Calculated properties

Q: What does r2SCAN+rVV10 give for FeCo2NiN (P4/mmm)?
A: The E_form is -0.04 eV atom⁻¹.

Task: estimate the HSE06 hybrid DFT result for La3LuO6 (P3m1) (at 15 gigapascals).
Answer: calculated smallest direct gap 5.424 eV